Calculated properties

r2SCAN + Landauer transport predicts that hcp Ru asymmetric 64° GB (8 $\bar{9}$ 1 12)/(3 2 $\bar{5}$ $\bar{1}$8) with interstitial C (site ranked 78 of 106 from the most stable by a learned potential, 0.8 solute atoms per nm²) (remark: this method missed its lab check on pure metals' clean boundaries; it moved off that site as it relaxed) has a specific resistance added to the clean boundary's of 0.056 fΩ m², a specific resistance of 0.748 fΩ m², a mean electron reflection probability (incident from the (8 -9 1 12) grain) of 55.5 %, a mean electron reflection probability (incident from the (3 2 -5 -18) grain) of 57.3 % and a Landauer conductance per area of 0.7533 ×10¹⁵ S/m². PBEsol on r2SCAN geometries predicts that a $\mathrm{Ni_{Al}}$ center in Al$_{3}$Sc (Pm$\bar{3}$m) (remark: not checked against measurements) has a solution energy (against bulk Ni and bulk Al) of -0.25 eV. HSE06 on r2SCAN geometries predicts that an O vacancy (charge +1; the missing O was bonded to 2 In and 1 Ga; nearest metals Ga at 1.8 Å, In at 2.4 Å, In at 3.0 Å, Zn at 3.1 Å and In at 3.4 Å) in InGaZnO$_{4}$ (amorphous, low density, 5.53 g/cm³) (remark: not checked against measurements; a learned potential made the glass; it may ionize in a larger cell; this form is never the stable one in HSE06) has a standard deviation of the whole ESR pattern from In, Ga and H hyperfine splittings of 103.7 mT, a standard deviation of the whole ESR pattern from In, Ga and H hyperfine splittings (without the nucleus that adds most) of 34.3 mT and a participation ratio of the spin (as a share of a cell of about 170 atoms) of 0.028. transition-state theory on optB88-vdW//r2SCAN+rVV10 (no better than guessing on published processes) gives the initial uptake of (cyclopentadienyl)tris(dimethylamido)hafnium after the inhibitor trimethoxy(propyl)silane (100 Pa; a full layer wherever it stays) on bare copper(111) versus amorphous SiO$_{2}$, OH coverage 4.1 nm⁻² (precursor at 10 Pa) (remark: r2SCAN+rVV10 missed its lab check on sticking probabilities; first steps on ideal surfaces, not a film's selectivity; one patch of a glass that a learned potential made; the slab has a lower form; this approach missed its lab check on selectivity; uptake on Cu(111) may be too high) a log10 of the uptake rate on Cu(111) over that on SiO2 (150 °C) of -0.1, a log10 of the uptake rate on Cu(111) over that on SiO2 (250 °C) of 29.6 and a log10 of the uptake rate on Cu(111) over that on SiO2 (350 °C) of 25.2. r2SCAN+rVV10 predicts that layered hexagonal (held flat) GaN with Zn on 16.7% of the cation sites and Ta on 8.33% of the cation sites (stress-free, one quasi-random Ga36Zn8Ta4N48 cell) has a volume per cation site of 22.61 Å³ and a c/a ratio of 1.391. r2SCAN+rVV10//rev-vdW-DF2 predicts that Al(iPr-amd)(CH$_{3}$)$_{2}$ on the Al/Ni-terminated NiAl(110) surface (iPr-amd: N,N'-diisopropylacetamidinate) (remark: the same calculation in rev-vdW-DF2 missed its lab check) has an adsorption energy (negative if bound) of -0.87 eV and a formation energy (against Al(s), CH4(g), NH3(g) and H2(g)) of 6.78 eV. rev-vdW-DF2 on r2SCAN+rVV10 geometries gives one Co atom on free-standing monolayer 1H-WSe2 with two neighbouring empty Se columns (remark: not checked against measurements; assumes that the spin changes freely; leaving the opening costs more) a barrier to pass through the sheet from where it lands of 0.51 eV. PBEsol gives Si_Ru in Ru(0001)/a-SiO$_{2}$/Ru(0001) (O excess of 1.1 nm⁻²) (in the electrode's outer plane at interface 1, at a site bonded to 1 O + 9 Ru, 10.5×10¹³ per cm²) (remark: one site in one model; only its sign was checked against measurements) a shift of the electron barrier (positive if the effective work function rises) of 0.18 eV. CCSD(T)//ωB97X-D3(BJ) predicts that the I-loss channel forming CClBr⁻ in DEA to gaseous CClBrI (remark: not checked against measurements) has a thermochemical threshold energy at 0 K of -0.16 eV. ωB97M-V//ωB97X-D3(BJ) predicts that the gas-phase dissociation HfCpF2⁺ → HfF2⁺ + Cp (remark: not checked against measurements) has a dissociation energy at 0 K of 5.34 eV. transition-state theory on RPBE with PBEsol's prefactor predicts that an Cu adatom at a close-packed step on Cu(100) with Ti at alternate step-edge sites (remark: the same calculation in r2SCAN+rVV10 missed its lab check on barriers; the added element's arrangement is assumed) has a rate per path of hopping on the terrace (25 °C) of 3300 s⁻¹, a rate per path of hopping on the terrace (100 °C) of 220000 s⁻¹, a rate per path of hopping on the terrace (250 °C) of 2.6e+07 s⁻¹ and a rate per path of hopping on the terrace (400 °C) of 3.6e+08 s⁻¹. r2SCAN + SOC + Boltzmann transport with a constant relaxation time predicts that A15 V$_{3}$As (Pm$\bar{3}$n) (r2SCAN structure) (remark: the same calculation in r2SCAN missed its lab check on Hall coefficients for a constant mean free path) has an ordinary weak-field Hall coefficient at 295 K (negative if electron-like) of 6.03 ×10⁻¹⁰ m³/C. ωB97M-V/SMD//B3LYP-D4 predicts that the first intermediate in the aqueous cleavage of the Si-O bond of Si(OSiH3)2(NH2)-OSiH3 (a cluster model of silicon oxynitride) by H3PO4 (3 further explicit waters, etchant at 1 mol/L, associative path; at this point: adduct) has a Si-O Wiberg bond order (bond to the leaving group) of 0.70, an intrinsic atomic orbital charge on the central Si of 1.87 e and an intrinsic atomic orbital charge on the leaving O of -1.02 e. HSE06 predicts that substitutional N on the O site in amorphous In-Zn-O (In:Zn = 5:1) (at an O site originally bonded to Zn at 1.87 Å, Zn at 1.91 Å, In at 2.03 Å) (remark: a learned potential made the glass; not checked against measurements, and a related check on crystals missed; a single hole may be bound too weakly; one site in one model) has a transition level below conduction band (+1/0) of 0.14 eV, a transition level below conduction band (0/-1) of -0.05 eV, a transition level above valence band (+1/0) of 1.89 eV and a transition level above valence band (0/-1) of 2.08 eV. ωB97M-V without VV10//ωB97X-D3(BJ) gives gaseous GeH3Cl (name: chlorogermane) a dipole moment of 2.04 D. scalar-relativistic r2SCAN predicts that an isolated pair of neutral He and Xe atoms (lowest electronic state found, the interaction energy over the bare nuclei's repulsion) (remark: this method missed its lab check on noble gases' repulsion below 80 eV) has a screening function (0.35 Å apart) of 0.149, a screening function (0.4 Å apart) of 0.123, a screening function (0.45 Å apart) of 0.104, a screening function (0.5 Å apart) of 0.0893, a screening function (0.6 Å apart) of 0.0660 and a screening function (0.7 Å apart) of 0.0486.